First-principles data

Compound	Case	Method	Remark	Result
wurtzite AlN	oxygen interstitial defect, charge -1, spin 1/2, about Cs symmetry, nucleus: Al with 1 O at 1.73 Å and 3 N at 1.88 Å, 3.14 Å from the atom with the most spin	r²SCAN on HSE06 geometries	this charge is never the stable one	quadrupole coupling constant C_Q(²⁷Al) 10.5 MHz; Voronoi spin population of the atom 0.000 electrons
α-Al2O3	aluminum vacancy, charge -1, spin 1, about C1 symmetry, nucleus: Al with 6 O at 1.82 to 1.97 Å, 1.93 Å from the atom with the most spin	HSE06 hybrid DFT	-	quadrupole coupling constant C_Q(²⁷Al) 3.09 MHz; asymmetry of the EFG tensor 0.53; Voronoi spin population of the atom -0.006 electrons; s contribution to the site's PAW-sphere spin magnetisation -0.003 electrons; l = 1 component of the spin population in the atom's PAW sphere -0.004 electrons; atomic d spin population ρ_d (PAW sphere) -0.001 electrons